DFT results

According to PBEsol, W₂RuCu (space group No. 139) has a ΔEf of 0.23 eV/atom.